First-principles data

formula  symmetry  functional  formation energy [eV per atom]  lab value
copper indium selenide  C2/m  DFT (PBEsol)  -0.3  CuInSe2 (I-42d): formation enthalpy -200 kJ/mol
thallium gallium ditelluride  Ama2  DFT (PBEsol)  -0.2  -
Pd₂CuIn  Fm-3m  RPA@r2SCAN  -0.5  -
Zr₃Rh₂Cu  P4/mmm  DFT (PBEsol)  -0.6  -